First-principles data

amorphous form of InGaZnO4, In atom (bonded to 4 O; to 5 O without the defect; 2.52 Å from the defect) at an O vacancy (charge +2; the missing O was bonded to 3 In and 1 Ga; nearest metals Ga at 2.1 Å, In at 2.3 Å, In at 2.4 Å, In at 2.5 Å and Zn at 3.1 Å) by HSE06 on r2SCAN geometries (remark: such values missed their lab check, which had only other elements; a learned potential made the glass; includes a lasting rearrangement of the glass) => ¹¹⁵In NMR quadrupolar coupling parameter C_Q 320 MHz
amorphous InGaO_x (In/Ga = 3/1), In atom (bonded to 5 O at 2.10 to 2.17 Å), melt-quench model no. 4, without defects by r2SCAN with semicore states (remark: such values missed their lab check, which had only other elements; a learned potential made the glass) => ¹¹⁵In NMR quadrupolar coupling parameter C_Q 212 MHz
amorphous oxide with a metal composition of In:Ga:Zn = 3:1:2, In atom (bonded to 5 O at 2.02 to 2.23 Å), melt-quench model no. 3, without defects by HSE06 on r2SCAN geometries (remark: such values missed their lab check, which had only other elements; a learned potential made the glass) => ¹¹⁵In NMR quadrupolar coupling parameter C_Q -204 MHz